Computed values

formula, symmetry, case, theory, remark, result
aluminum(III) oxide (Al₂O₃), R3m, -1.2% biaxial strain in the (10-10) plane, rigid-ion Morse (force field), -, "energy relative to the unstrained cell 2.334 meV/atom; mean in-plane stress, positive in tension -3.566 GPa"
RbMgSbI₆, P312, at 4 GPa, DFT (PBEsol), -, volume 36.1 Å³ per atom
NaLaTiO₄, P4/nmm, -, r2SCAN meta-GGA, -, formation energy -3.24 eV per atom
ordered Mg₀.₄Cd₀.₆S₀.₆Te₀.₄, R3m, "+1.6% uniaxial strain along [11-20], other dimensions held", r2SCAN meta-GGA, without LO-TO splitting, highest zone-center phonon frequency 362 cm⁻¹
VRh, P2/m, -, r2SCAN meta-GGA, -, calculated band gap 0.00 eV
ScPt2Si2, I4/mmm, -, DFT (PBEsol), -, calculated band gap 0.00 eV
CaAgCuSi₂, F222, -, r2SCAN+D3(BJ), -, density of states within about 0.4 eV of the Fermi level 0.296 states/eV per atom
Al₅N₄As, I-4m2, -, PET-OMat-S (machine-learned potential), -, lowest optical phonon at the zone centre (negative if imaginary) 112.5 cm⁻¹